Crystal  Case  Functional  Remark  Intensity-weighted mean harmonic frequency [cm^-1]
amorphous SiO2 slab bearing 4.1 OH per square nanometer of surface  band of the O-H stretch of OH bonded to Si (2 modes per cell) at the reacting site before the step O-H* + Si(nPr)(OMe)3 → O-Si(OMe)3* + C3H8, 1.5 nm² cell  PBEsol  such values missed their lab check in r2SCAN+rVV10; one small patch, and a learned potential made the glass  3743